Calculated properties

ordered Sn0.25Ge0.75 (C2, no. 5), neutral Ge vacancy (site 5 of 5), 36-site supercell, μ_Sn at the Sn-rich limit by DFT (LDA) (remark: doubtful: it includes the strain energy of another functional's geometry) => E_form 1.99 eV